Calculated properties

Within AM05, Ba4Zr3TiO12 (P4/mmm) (at 2 GPa) is found to have a calculated smallest direct gap of 1.990 eV. Within B3LYP, LuNbO4 (P2/c) is found to have a calculated smallest direct gap of 5.519 eV.